Computed values

## CuAg2AsTe4 (I-4, tetragonal), lattice fixed to that of Ag2CuPTe4
PBEsol results
theoretical bandgap energy: 0.00 eV

## CdLiCl3 (C2/m, monoclinic)
rev-vdW-DF2 results
theoretical bandgap energy: 3.24 eV

## ordered Sn0.1Ge0.3Si0.6 (Imm2, orthorhombic), under +0.75% shear between [001] and [010]
PBEsol results
theoretical bandgap energy: 0.00 eV

## Ti2S3 (dititanium trisulfide) (R-3, rhombohedral), [11-20] axis strained uniaxially by +3%
GFN1-xTB (tight binding) results
theoretical bandgap energy: 0.00 eV